First-principles data

binary-encounter-Bethe (BEB) theory on Hartree-Fock orbitals with an ωB97M-V threshold gives gaseous Be(OH)2 (name: dihydroxoberyllium) (remark: not checked against measurements) a total electron-impact ionization cross section at the peak of 5.31 Å² and an incident electron energy at maximum ionization cross section of 90 eV. binary-encounter-Bethe (BEB) theory on Hartree-Fock orbitals with an ωB97M-V threshold gives gaseous ZnMe2(SMe2) (name: (dimethyl sulfide)dimethylzinc) (remark: not checked against measurements) a total electron-impact ionization cross section at the peak of 18.5 Å² and an incident electron energy at maximum ionization cross section of 73 eV. binary-encounter-Bethe (BEB) theory on Hartree-Fock orbitals with an ωB97M-V threshold predicts that gaseous InCl2(OH) (name: dichloro(hydroxo)indium) (remark: not checked against measurements) has a total electron-impact ionization cross section at the peak of 11.2 Å² and an incident electron energy at maximum ionization cross section of 80 eV. binary-encounter-Bethe (BEB) theory on Hartree-Fock orbitals with an ωB97M-V threshold gives gaseous GaMe2(SMe) (name: (methanethiolato)dimethylgallium) (remark: not checked against measurements) a total electron-impact ionization cross section at the peak of 15.6 Å² and an incident electron energy at maximum ionization cross section of 70 eV. binary-encounter-Bethe (BEB) theory on Hartree-Fock orbitals with an ωB97M-V threshold gives gaseous GeH3(tBu) (name: (tert-butyl)germane) (remark: not checked against measurements) a total electron-impact ionization cross section at the peak of 15.1 Å² and an incident electron energy at maximum ionization cross section of 70 eV. binary-encounter-Bethe (BEB) theory on Hartree-Fock orbitals with an ωB97M-V threshold predicts that gaseous GeFBr2 (name: dibromofluorogermyl radical) (remark: not checked against measurements) has a total electron-impact ionization cross section at the peak of 11.1 Å² and an incident electron energy at maximum ionization cross section of 69 eV. binary-encounter-Bethe (BEB) theory on Hartree-Fock orbitals with an ωB97M-V threshold gives gaseous As(CF3)2 (name: bis(trifluoromethyl)arsenic) (remark: not checked against measurements) a total electron-impact ionization cross section at the peak of 11.0 Å² and an incident electron energy at maximum ionization cross section of 111 eV. binary-encounter-Bethe (BEB) theory on Hartree-Fock orbitals with an ωB97M-V threshold gives gaseous GaFBr2 (name: dibromofluorogallium) (remark: not checked against measurements) a total electron-impact ionization cross section at the peak of 10.5 Å² and an incident electron energy at maximum ionization cross section of 74 eV. binary-encounter-Bethe (BEB) theory on Hartree-Fock orbitals with an ωB97M-V threshold gives gaseous AlCl3(thf) (name: trichloro(tetrahydrofuran)aluminium) (remark: not checked against measurements) a total electron-impact ionization cross section at the peak of 22.0 Å² and an incident electron energy at maximum ionization cross section of 75 eV. binary-encounter-Bethe (BEB) theory on Hartree-Fock orbitals with an ωB97M-V threshold gives gaseous HfCl2(NH2) (name: amidodichlorohafnium) (remark: not checked against measurements; Hartree-Fock's electronic state may differ from DFT's) a total electron-impact ionization cross section at the peak of 12.9 Å² and an incident electron energy at maximum ionization cross section of 70 eV. binary-encounter-Bethe (BEB) theory on Hartree-Fock orbitals with an ωB97M-V threshold predicts that gaseous PtMe3(OH) (name: hydroxotrimethylplatinum) (remark: not checked against measurements; Hartree-Fock's electronic state may differ from DFT's) has a total electron-impact ionization cross section at the peak of 16.4 Å² and an incident electron energy at maximum ionization cross section of 80 eV. binary-encounter-Bethe (BEB) theory on Hartree-Fock orbitals with an ωB97M-V threshold predicts that gaseous Al(iPr)2 (name: diisopropylaluminium) (remark: not checked against measurements) has a total electron-impact ionization cross section at the peak of 20.1 Å² and an incident electron energy at maximum ionization cross section of 68 eV. binary-encounter-Bethe (BEB) theory on Hartree-Fock orbitals with an ωB97M-V threshold gives gaseous PEt (name: ethylphosphorus) (remark: not checked against measurements) a total electron-impact ionization cross section at the peak of 9.45 Å² and an incident electron energy at maximum ionization cross section of 65 eV. binary-encounter-Bethe (BEB) theory on Hartree-Fock orbitals with an ωB97M-V threshold predicts that gaseous IrO2F2 (name: difluorodioxoiridium) (remark: not checked against measurements; its ionization threshold is unsure; Hartree-Fock's electronic state may differ from DFT's) has a total electron-impact ionization cross section at the peak of 8.12 Å² and an incident electron energy at maximum ionization cross section of 112 eV. binary-encounter-Bethe (BEB) theory on Hartree-Fock orbitals with an ωB97M-V threshold gives gaseous SiMe(NC4H8) (name: methyl(pyrrolidino)silicon) (remark: not checked against measurements) a total electron-impact ionization cross section at the peak of 18.3 Å² and an incident electron energy at maximum ionization cross section of 71 eV. binary-encounter-Bethe (BEB) theory on Hartree-Fock orbitals with an ωB97M-V threshold predicts that gaseous MgCl(OMe) (name: chloro(methoxo)magnesium) (remark: not checked against measurements) has a total electron-impact ionization cross section at the peak of 10.5 Å² and an incident electron energy at maximum ionization cross section of 71 eV. binary-encounter-Bethe (BEB) theory on Hartree-Fock orbitals with an ωB97M-V threshold gives gaseous MnCl(CO)2 (name: dicarbonylchloromanganese) (remark: not checked against measurements; Hartree-Fock's electronic state may differ from DFT's) a total electron-impact ionization cross section at the peak of 11.1 Å² and an incident electron energy at maximum ionization cross section of 87 eV. binary-encounter-Bethe (BEB) theory on Hartree-Fock orbitals with an ωB97M-V threshold gives gaseous Zn(NHMe) (name: (methylamido)zinc) (remark: not checked against measurements; its ionization threshold is unsure) a total electron-impact ionization cross section at the peak of 8.50 Å² and an incident electron energy at maximum ionization cross section of 76 eV. binary-encounter-Bethe (BEB) theory on Hartree-Fock orbitals with an ωB97M-V threshold predicts that gaseous Mg(OH)(OtBu) (name: (tert-butoxo)(hydroxo)magnesium) (remark: not checked against measurements) has a total electron-impact ionization cross section at the peak of 16.8 Å² and an incident electron energy at maximum ionization cross section of 78 eV. binary-encounter-Bethe (BEB) theory on Hartree-Fock orbitals with an ωB97M-V threshold gives gaseous W(CO)4(CNMe) (name: tetracarbonyl(methyl isocyanide)tungsten) (remark: not checked against measurements; its ionization threshold is unsure; Hartree-Fock's electronic state may differ from DFT's) a total electron-impact ionization cross section at the peak of 22.7 Å² and an incident electron energy at maximum ionization cross section of 82 eV. binary-encounter-Bethe (BEB) theory on Hartree-Fock orbitals with an ωB97M-V threshold predicts that gaseous ReO2(OH) (name: hydroxodioxorhenium) (remark: not checked against measurements; Hartree-Fock's electronic state may differ from DFT's) has a total electron-impact ionization cross section at the peak of 8.34 Å² and an incident electron energy at maximum ionization cross section of 94 eV. binary-encounter-Bethe (BEB) theory on Hartree-Fock orbitals with an ωB97M-V threshold gives gaseous BCl2(OtBu) (name: (tert-butoxy)dichloroborane) (remark: not checked against measurements) a total electron-impact ionization cross section at the peak of 18.7 Å² and an incident electron energy at maximum ionization cross section of 78 eV. binary-encounter-Bethe (BEB) theory on Hartree-Fock orbitals with an ωB97M-V threshold predicts that gaseous NbBr (name: niobium monobromide) (remark: not checked against measurements; Hartree-Fock's electronic state may differ from DFT's) has a total electron-impact ionization cross section at the peak of 10.2 Å² and an incident electron energy at maximum ionization cross section of 57 eV. binary-encounter-Bethe (BEB) theory on Hartree-Fock orbitals with an ωB97M-V threshold predicts that gaseous CF3CH2OH (name: 2,2,2-trifluoroethanol) has a total electron-impact ionization cross section at the peak of 8.03 Å².